{"compound": "Ag5InSn", "space_group": "C2/c", "method": "GGA-PBEsol", "average DOS within approximately ±0.4 eV of the Fermi level [states/eV per atom]": 0.255}